According to PBEsol, BaGdO2 in R-3m has a resistivity at 300 K of 24 μΩ cm.
According to r²SCAN, CaIr₂Si₂ in I4/mmm, no. 139 has a resistivity at 300 K of 11 μΩ cm.
According to r²SCAN, WNiP₂ in P6₃/mmc, no. 194 has a resistivity at 300 K of 23 μΩ cm.
At the r²SCAN level, CrB-type HfAl in Cmcm shows a resistivity at 300 K of 25 μΩ cm.
At the r²SCAN level, HoRu3B2 in P6/mmm shows a resistivity at 300 K of 40 μΩ cm.
According to r²SCAN, ScTe in P63/mmc has a resistivity at 300 K of 82 μΩ cm.
At the r²SCAN level, TmIrSn in P6̄2m, no. 189 shows a resistivity at 300 K of 46 μΩ cm.
According to r²SCAN, D023 zirconium trialuminide in I4/mmm, no. 139 has a resistivity at 300 K of 10 μΩ cm. In experiments on it, the resistivity is 17 μΩ cm (293 K).
According to r²SCAN, Y₃Ru in Pnma, no. 62 has a resistivity at 300 K of 130 μΩ cm.
According to r²SCAN, HoNi₄B in P6/mmm, no. 191 has a resistivity at 300 K of 18 μΩ cm.
At the r²SCAN level, LaNiZn in P-62m shows a resistivity at 300 K of 74 μΩ cm.
According to r²SCAN, MgRh₆P₄ in P6̄m2, no. 187 has a resistivity at 300 K of 100 μΩ cm.
According to PBEsol with spin–orbit coupling, WAl₅ in P6₃22, no. 182 has a resistivity at 300 K of 11 μΩ cm.
According to r²SCAN, SrAu5 in P6/mmm has a resistivity at 300 K of 15 μΩ cm.
At the r²SCAN level, antiperovskite La₃PbC shows a resistivity at 300 K of 96 μΩ cm.
According to r²SCAN, ThRhSi₃ in I4mm, no. 107 has a resistivity at 300 K of 31 μΩ cm.
At the r²SCAN level, Mg₃Ni₂Ga in Fd3̄m, no. 227 shows a resistivity at 300 K of 12 μΩ cm.
According to r²SCAN, TbCu₄Al₈ in I4/mmm, no. 139 has a resistivity at 300 K of 13 μΩ cm.
At the r²SCAN level, Tb₄MgIr in F4̄3m, no. 216 shows a resistivity at 300 K of 240 μΩ cm.
According to r²SCAN, ZrSnTe in P4/nmm, no. 129 has a resistivity at 300 K of 32 μΩ cm.
According to PBEsol with spin–orbit coupling, AlB2-type tantalum diboride in P6/mmm, no. 191 has a resistivity at 300 K of 10 μΩ cm. In the lab, it shows a resistivity of 14 μΩ cm.
At the r²SCAN level, LiRuSn₄ in I4/mcm, no. 140 shows a resistivity at 300 K of 38 μΩ cm.
According to r²SCAN, Mo2C in R-3m has a resistivity at 300 K of 14 μΩ cm. As measured, Mo2C (hexagonal, P63/mmc) has a resistivity of 57 μΩ cm.
According to r²SCAN, Hf₄AlSnC₂ in P6̄m2, no. 187 has a resistivity at 300 K of 17 μΩ cm.